Calculated properties

Q: What does r2SCAN give for MgAg8Sn2 in C2/m?
A: The shortest nearest-neighbor distance is 2.863 Å.

Q: What does r2SCAN give for the Nb7Fe6(10-11) surface in #166 (film 12.6 angstroms in thickness)?
A: The work function Φ is 4.01 eV.

Q: What does PBEsol+DMFT give for MnRe3Al2 in #38?
A: The largest screened d-shell local moment in the paramagnetic phase is 0.390 μB, the max. instantaneous d moment is 2.009 μB and the quasi-particle mass in units of the bare band mass is 1.221.

Q: What does r2SCAN give for BaGeOsO6 in #149?
A: The computed minimum direct band gap is 0.323 eV.

Q: What does HSE06 give for the (101) surface of AuCu8 in I4/mmm (9.9 Å film) (remark: doubtful: it includes the strain energy of another functional's geometry)?
A: The surface energy is 1.42 J m-2.

Task: estimate the r2SCAN result for the Rb2WF4Cl2(010) surface in #12 (film 9.2 angstroms in thickness).
Answer: electronic DOS in a window of about ±0.2 eV centered on the Fermi energy 0.936 states/eV per atom

Task: estimate the r2SCAN result for Hf5ZrSn2Ge in #38.
Answer: electronic DOS in a window of about ±0.4 eV centered on the Fermi energy 0.413 states/eV per atom and enthalpy of mixing ΔH_mix from the P-62m end members Hf6Sn2Ge and Zr6Sn2Ge 15.55 meV/atom

Task: estimate the rVV10 result for a sheet of Bi3Te4 in R-3m (1 layer).
Answer: energy of cleavage 0.45 J m-2

Q: What does HSE03 give for the (100) surface of In4GaNAs4 in I-4 (4.5 Å film)?
A: The conduction band minimum below the vacuum level is 4.36 eV.

Q: What does optB88-vdW give for the Mg3PtAl3Ge2(10-10) surface in #189 (film 17.5 angstroms in thickness)?
A: The computed band gap E_g is 0.00 eV.

Task: estimate the SevenNet-l3i5 (machine-learned potential) result for the SrCuNiP2(100) surface in #119 (film 6.0 angstroms in thickness).
Answer: surface energy 0.72 J m-2

Q: What does HSE06 give for V_Si^0 in Ti2Mn3Si in #194 (36-site supercell, all Δμ = 0 relative to the elemental phases) (remark: doubtful: it includes the strain energy of another functional's geometry)?
A: The formation energy is 3.94 eV.

Task: estimate the r2SCAN result for Ta2PtAl3 in #194.
Answer: formation energy from the elements -0.71 eV atom⁻¹

Task: estimate the PBEsol result for the (11-20) surface of Hf10Ga6N in P-31m (7.9 Å film).
Answer: electronic DOS in a window of about ±0.2 eV centered on the Fermi energy 0.886 states/eV per atom

Q: What does LDA give for Cu4Zn2SiGeS8 in #38 (remark: doubtful: it includes the strain energy of another functional's geometry)?
A: The enthalpy of mixing ΔH_mix from the I-42m end members Cu2ZnGeS4 and Cu2ZnSiS4 is 1.495 meV/atom.

Q: What does r2SCAN give for Se_i^0 in Ni3InSnSe2 in #166 (28-site supercell, all Δμ = 0 relative to the elemental phases)?
A: The formation energy is 2.74 eV.

Task: estimate the BEEF-vdW result for vanadium at the silicon position in Cu2HgSiS4 in #31 (1-in-4 replacement).
Answer: cell spin magnetic moment 0.999 μB and largest single-site spin moment (m_max) 0.991 μB

Task: estimate the r²SCAN+SOC result for the (110) surface plane of CdF2 (cadmium(II) fluoride) in #136 (film 18.1 angstroms in thickness).
Answer: ionization potential 8.26 eV
Experiment gives CdF2 (Fm-3m) an ionisation energy of 11.7 eV (photoemission threshold, UPS).

Task: estimate the PBEsol result for Pt_Al^0 (next to 5 Al, 4 Ni and 4 Pt) in Co2PtNi2Al5 in #99 (40-site supercell, all Δμ = 0 relative to the elemental phases) (remark: doubtful).
Answer: formation energy 0.75 eV

Task: estimate the r2SCAN result for Si_Ti (site 1 of 2) in gamma-trititanium pentoxide in #15 (1-in-12 replacement).
Answer: cell length a 10.07 Å, cell parameter along the b axis 4.968 Å, unit-cell edge length c 7.145 Å, avg. dopant–NN distance (6 neighbors) 1.810 Å and change in average atomic volume -2.361 %

Q: What does r2SCAN give for GdAlF6 in #225?
A: The largest single-site spin moment (m_max) is 6.912 μB.

Q: What does r2SCAN give for Sr2Bi3 in #71 (remark: without LO-TO splitting)?
A: The highest optical phonon frequency at Γ is 125 cm^-1.

Task: estimate the r²SCAN+rVV10 result for V_Cs^0 in CsNi2F6 in #141 (36-atom supercell).
Answer: electronic DOS in a window of about ±0.4 eV centered on the Fermi energy 0.251 states/eV per atom, spin polarization P close to the Fermi level 51.77 %, cell spin magnetic moment 11 μB and largest single-site spin moment (m_max) 1.304 μB

Q: What does HSE06 give for a (001) film of Au6Ag5In (about 12 Å thick ({110} on the underlying tetragonal axes), with Cu for the outermost Au) (remark: doubtful)?
A: The electronic DOS in a window of about ±0.2 eV centered on the Fermi energy is 0.248 states/eV per atom.

Q: What does HSE12s give for a thin film exposing the (001) face of NbGe (ca. 10 Å thick, outermost niobium exchanged for titanium)?
A: The electronic DOS in a window of about ±0.2 eV centered on the Fermi energy is 0.419 states/eV per atom.

Task: estimate the r2SCAN result for Ca2LaTaN4 in #31.
Answer: cell length a 7.707 Å, cell parameter along the b axis 6.747 Å and unit-cell edge length c 5.415 Å

Task: estimate the SCAN+rVV10 result for Mn_V in VW2Si6 in #139 (1-in-4 replacement) (remark: doubtful: it includes the strain energy of another functional's geometry).
Answer: substitutional energy 0.57 eV

Task: estimate the HISS result for a (110) film of TaRh2Al (about 10 Å thick, with In for the outermost Al).
Answer: computed band gap E_g 0.00 eV

Task: estimate the SevenNet-l3i5+D3(BJ) (machine-learned potential) result for half-Heusler TiIrAs in F-43m.
Answer: average volume per atom 17.2 Å³/atom

Q: What does r2SCAN give for the (010) surface of La2NiGaSi2 in Imm2 (4.2 Å film)?
A: The electronic DOS in a window of about ±0.2 eV centered on the Fermi energy is 0.625 states/eV per atom.

Task: estimate the PBEsol result for the (010) surface plane of ZrGe (zirconium monogermanide) in #63 (film 10.1 angstroms in thickness).
Answer: surface energy 1.64 J m-2

Q: What does HSE12 give for Hf_Ti (site 1 of 3) in Ti4Ni3 in #148 (1-in-16 replacement)?
A: The electronic DOS in a window of about ±0.4 eV centered on the Fermi energy is 0.605 states/eV per atom.